According to HSE06 ΔSCF on r2SCAN geometries, the point defect Si_Zr in monoclinic zirconium oxide (P21/c, #14) (charge 0, atom: Zr with 7 O at 2.02 to 2.28 Å, 3.9 Å from the defect) (remark: such values missed their lab check, which had only other elements) has a Zr 3d core-level shift relative to the perfect crystal of 0.41 eV.